Calculated properties

At the r2SCAN+rVV10 level, C34H28CaN2O8P2 in C2 shows a hole eff. mass (b direction) of 6.1 m₀. According to r2SCAN+rVV10, C13H14N2O3 in P-1 has a hole effective mass along a of 1.0 m₀ and a hole effective mass at 8° from [01−1] of 45 m₀. At the r²SCAN level, Dy2GeTaN5 in Cmc21 shows a c-axis hole mass m_h,c of 0.61 m₀, a hole effective mass along a of 0.82 m₀ and a hole eff. mass (b direction) of 1.8 m₀. According to r²SCAN, triclinic Li7Nb8O24 in P1 has an effective hole mass along a direction 17° from the a axis of 14 m₀, a hole effective mass at 28° from [1−11] of 22 m₀ and a hole effective mass at 8° from [1−1−1] of 30 m₀. According to r²SCAN, SrTa2O3(PO4)2 in R-3m has an effective hole mass parallel to the ab plane of 2.5 m₀ and a c-axis hole mass m_h,c of 2.3 m₀. According to r2SCAN+U+rVV10, triclinic K2InTiI6 in P1 has a hole effective mass at 16° from [01−1] of 1.2 m₀, a hole eff. mass (19° from bc-plane normal) of 2.5 m₀ and a hole effective mass at 10° from [111] of 4.1 m₀. At the r2SCAN+rVV10 level, monoclinic Tl2PbNb2O7 in C2/m shows a hole effective mass at 11° from [10−1] of 0.44 m₀, a hole eff. mass (b direction) of 0.75 m₀ and a hole effective mass at 26° from [101] of 1.1 m₀. According to r²SCAN, orthorhombic CuSc2InS4 in Cmcm has a hole eff. mass (b direction) of 0.35 m₀, a hole effective mass along a of 0.47 m₀ and a c-axis hole mass m_h,c of 1.2 m₀. At the r2SCAN+rVV10 level, monoclinic ZnGaAlTe2Se2 in C2 shows a hole effective mass along a of 0.17 m₀, a hole eff. mass (b direction) of 1.1 m₀ and a m_h* (⊥ ab plane) of 16 m₀. According to r2SCAN+rVV10, InPS4 in C2/m has a hole eff. mass (17° from bc-plane normal) of 0.68 m₀, a hole eff. mass (b direction) of 1.1 m₀ and an effective mass of holes at 17° to the c-axis of 3.3 m₀. According to r²SCAN, Cs2RbSiF7 in Cmmm has a hole effective mass along a of 0.86 m₀ and a c-axis hole mass m_h,c of 37 m₀. According to r2SCAN+rVV10, rhombohedral BaIn2Br6 in R3 has an effective hole mass parallel to the ab plane of 3.6 m₀ and a c-axis hole mass m_h,c of 0.73 m₀. According to r2SCAN+rVV10, monoclinic Na3TbEr2Te6 in C2/m has a hole eff. mass (b direction) of 0.36 m₀, a hole effective mass along a of 0.36 m₀ and a m_h* (⊥ ab plane) of 2.4 m₀. At the r2SCAN+rVV10 level, triclinic C24H38N2O4 in P-1 shows an effective hole mass along a direction 8° from the a axis of 5.2 m₀ and an effective mass of holes at 13° to the c-axis of 38 m₀. According to r²SCAN, triclinic NaNbAs2O7 in P1 has a hole effective mass at 10° from [101] of 2.1 m₀, a hole effective mass at 13° from [110] of 5.9 m₀ and a hole effective mass at 14° from [1−1−1] of 11 m₀. According to r²SCAN, SrAlH4I in C2/m has a hole effective mass at 5° from [101] of 0.62 m₀, a hole eff. mass (b direction) of 5.9 m₀ and a hole effective mass at 31° from [10−1] of 7.5 m₀. According to r2SCAN+U, Cr2GeO4F2 in Pnma has a hole eff. mass (b direction) of 12 m₀ and a c-axis hole mass m_h,c of 15 m₀. According to r²SCAN, orthorhombic La2AcGaN4 in Cmcm has a hole effective mass along a of 1.1 m₀, a hole eff. mass (b direction) of 6.5 m₀ and a c-axis hole mass m_h,c of 11 m₀. According to r2SCAN+rVV10, orthorhombic C2H6N4O4PRb in Fdd2 has a hole effective mass along a of 15 m₀, a c-axis hole mass m_h,c of 18 m₀ and a hole eff. mass (b direction) of 26 m₀. According to r2SCAN+U, LaBi3Cr4O12 in Pm has an effective mass of holes at 3° to the c-axis of 1.3 m₀, a hole eff. mass (3° from bc-plane normal) of 1.9 m₀ and a hole eff. mass (b direction) of 4.1 m₀. At the r²SCAN level, Dy2O2(CN2) in P-3m1 shows an effective hole mass parallel to the ab plane of 2.8 m₀ and a c-axis hole mass m_h,c of 3.3 m₀. According to r²SCAN, tetragonal YPaV2O8 in I-4m2 has an effective hole mass parallel to the ab plane of 2.2 m₀. According to r²SCAN, monoclinic PdAsO4·H2O in C2/c has a hole effective mass at 8° from [101] of 2.3 m₀, a hole eff. mass (b direction) of 4.8 m₀ and a hole effective mass at 12° from [10−1] of 16 m₀. According to r2SCAN+rVV10, orthorhombic Bi(HSeO3)(SeO3) in Cmc21 has a hole effective mass along a of 1.9 m₀, a hole eff. mass (b direction) of 1.9 m₀ and a c-axis hole mass m_h,c of 4.3 m₀.